Formula	Symmetry	Method	Formation energy [eV/atom]
Ti5ZnGa2	I4/mmm, #139	DFT (PBEsol)	-0.33
Ga5P2AsSb2	I-4m2, #119	PET-OMAD-S+D3(BJ) (machine-learned potential)	-0.19